| Formula | Case | Functional | Remark | Result |
|---|---|---|---|---|
| In-Ga-Zn oxide (amorphous, 1:1:4 metal atomic ratio) | O atom (neighbours Ga at 1.86 Å (which has 3 O), Zn at 1.95 Å (4 O), Zn at 1.95 Å (4 O); 3.2 Å from the defect) at an O vacancy (charge +1; the missing O was bonded to 1 In, 1 Ga and 2 Zn; nearest metals Ga at 1.8 Å, Zn at 2.0 Å, In at 2.5 Å, Zn at 2.6 Å and Ga at 3.2 Å) | LAK on r2SCAN geometries | a learned potential made the glass; this form is never the stable one in HSE06 | integrated s spin density within the atom's PAW sphere 0.005 electrons; p-projected spin density integrated over the atomic PAW sphere 0.063 electrons |
| In-Ga-Zn oxide (amorphous, 4:1:1 metal atomic ratio) | In atom (neighbours O at 2.09, 2.10, 2.16, 2.17 and 2.18 Å; nearest metal Zn at 2.94 Å; 3.63 Å from the defect) at interstitial H (charge 0; as H on metal; nearest metals Zn at 1.7 Å, In at 2.5 Å, In at 2.7 Å, Zn at 2.9 Å and In at 3.1 Å) | HSE06 on r2SCAN geometries | a learned potential made the glass; the structure isn't a minimum in HSE06; this form is never the stable one in HSE06 | integrated s spin density within the atom's PAW sphere -0.001 electrons; p-projected spin density integrated over the atomic PAW sphere -0.001 electrons; nd↑ − nd↓ in the atom's PAW sphere 0.000 electrons |